DFT results

[r2SCAN meta-GGA] tetragonal As2 Ni1 Rh1 Tb1 [P4/nmm]: D_calc = 9.43 g/cc, decomposition energy (negative if stable) = 35 meV atom⁻¹, Fermi-level density of states = 0.34 per eV per atom
[r2SCAN meta-GGA] orthorhombic ordered Hf₁.₅Zr₁.₅Ni [Amm2]: D_calc = 9.83 g/cc, decomposition energy (negative if stable) = 36 meV atom⁻¹, cohesive energy (E_coh) = 5.91 eV/atom, Fermi-level density of states = 1.12 per eV per atom
[r2SCAN+rVV10] trigonal As1 B4 P3 [P3m1]: D_calc = 3.62 g/cc, decomposition energy (negative if stable) = 32 meV atom⁻¹, cohesive energy (E_coh) = 5.23 eV/atom
[r2SCAN+rVV10] orthorhombic N2 Po1 Zr2 [Pnma]: D_calc = 7.37 g/cc, decomposition energy (negative if stable) = 48 meV atom⁻¹, cohesive energy (E_coh) = 6.38 eV/atom
[r2SCAN meta-GGA] hexagonal La1 Ni2 Pt3 [P6/mmm]: D_calc = 13.84 g/cc, decomposition energy (negative if stable) = -15 meV atom⁻¹, cohesive energy (E_coh) = 5.76 eV/atom
[r2SCAN meta-GGA] trigonal C8 Ga3 In1 Sn1 Ta12 [P3m1]: D_calc = 13.05 g/cc, decomposition energy (negative if stable) = 23 meV atom⁻¹, cohesive energy (E_coh) = 7.40 eV/atom, Fermi-level density of states = 0.15 per eV per atom
[r2SCAN meta-GGA] Rb2MnGaN4 [P2/c]: D_calc = 3.88 g/cc, decomposition energy (negative if stable) = 343 meV atom⁻¹, cohesive energy (E_coh) = 3.38 eV/atom
[r2SCAN+rVV10] triclinic Ag2 F5 H3 I4 Rb4 [P1]: D_calc = 4.40 g/cc, cohesive energy (E_coh) = 3.20 eV/atom
[r2SCAN meta-GGA] orthorhombic calcium manganate (CaMnO₃) [Pnma]: D_calc = 4.64 g/cc, decomposition energy (negative if stable) = 5 meV atom⁻¹, cohesive energy (E_coh) = 5.39 eV/atom
[r2SCAN meta-GGA] monoclinic N5 Sc2 Ti4 [C2/m]: D_calc = 4.83 g/cc, decomposition energy (negative if stable) = 26 meV atom⁻¹, cohesive energy (E_coh) = 6.50 eV/atom, Fermi-level density of states = 0.38 per eV per atom
[r2SCAN meta-GGA] orthorhombic vanadium(V) oxide (V₂O₅) [Pnma]: D_calc = 3.35 g/cc, decomposition energy (negative if stable) = 24 meV atom⁻¹, cohesive energy (E_coh) = 5.82 eV/atom; vs lab value: V2O5 (Pmmn): cohesive energy 5.6292 eV per atom (0 K); V2O5 (shcherbinaite, Pmmn): density 3.36 g/cm³ (synthetic)
[r2SCAN+rVV10] triclinic Al1 Br2 I4 Sb1 [P1̄]: D_calc = 4.32 g/cc, decomposition energy (negative if stable) = 19 meV atom⁻¹, cohesive energy (E_coh) = 2.62 eV/atom